DFT results

Crystal, Symmetry, System, Method, Remark, Result, experiment
TiPtSe4, P-3m1, -, GFN1-xTB (tight binding), doubtful: it relaxed to a cell whose proportions differ from the given one's by over 8%, atomic volume 18.9 Å3/atom, -
Nb2Mo5, C2/m, -, r2SCAN, -, atomic volume 16.2 Å3/atom, -
magnesium germanium diphosphide (MgGeP2), I-42d, +2% biaxial strain in the (001) plane, PBEsol, -, calculated energy gap 1.10 eV, "unstrained MgGeP2 (sphalerite, F-43m): band gap = 2.0 eV"
C10H10O4S2, P-1, -, rVV10, doubtful, average electron effective mass 2.36 m0, -